First-principles data

PBE run on VMoN2(11-20) slab (space group P-6m2), film 4.2 angstroms in thickness finished: surface formation energy = 2.59 J m-2
PBE+D3(BJ) run on gallium monosulfide (GaS) (space group P6_3mc), atomically thin sheet, 3 ML finished: conduction band minimum below the vacuum level = 3.97 eV
rigid-ion Morse (force field) run on Al4MgZnO8 (space group F-43m) finished: Hill-averaged shear modulus G_H = 83.64 GPa, E_Hill = 222.6 GPa, highest Gamma-point phonon wavenumber of the calculated cell = 951.5 cm⁻¹, mixing energy relative to Al2ZnO4 and Al2MgO4 in the Fd-3m structure = 0.031 meV per atom, ν_H = 0.331, aggregate compressional wave velocity V_P = 8.946 km/s
PBE run on TiTaO4(1 0 0) slab (space group I-4m2), film 7.9 angstroms in thickness finished: mean density of states in a window of roughly ±0.2 eV centred on E_F = 0.423 states/eV per atom, spin polarisation in the vicinity of the Fermi level = 39.97 %, maximum local spin moment = 0.512 μB
PBEsol run on vacancy-ordered double perovskite rubidium hexachloropalladate(IV), (1 1 1) surface plane, film 22.8 angstroms in thickness finished: calculated VBM–CBM gap = 1.24 eV
PET-OMat-S (machine-learned potential) run on chalcopyrite copper aluminum selenide finished: E_f = -0.63 eV/atom
PBEsol run on PtAu (space group P4/mmm), point defect Zn(Au) (next to 8 Au and 4 Pt), 1 of 12 replaced (remark: doubtful) finished: mean density of states in a window of roughly ±0.4 eV centred on E_F = 0.853 states/eV per atom
PBE run on cadmium monosulfide (CdS) (space group I-4m2), point defect Hg(Cd), (001)-oriented, in-plane biaxial strain of +2%, 1 of 16 sites doped finished: cell parameter a = 4.275 Å, unit-cell edge length c = 5.765 Å, ⟨d⟩ from the doped site to its 4 NNs = 2.602 Å, per-atom volume change ΔV/V_0 = 0.164 %
LDA run on HfZrAs3Se (space group Cmm2), under +3% of biaxial strain in the (110) plane (on the ordered crystal's own axes) finished: mean density of states in a window of roughly ±0.4 eV centred on E_F = 0.233 states/eV per atom
EAM (force field) run on WMo2(0 0 1) slab (space group Fmmm), film 20.0 angstroms in thickness finished: surface formation energy = 2.06 J m-2
r2SCAN run on GeSi3 (space group Pm) finished: cell parameter a = 6.722 Å, lattice parameter b = 3.884 Å, unit-cell edge length c = 9.507 Å
r2SCAN+rVV10 run on Mg4Se3S (space group Pm-3m) finished: calculated largest spacing between adjacent energy levels near the Fermi level = 2.509 eV, calculated E_LUMO − E_HOMO = 2.509 eV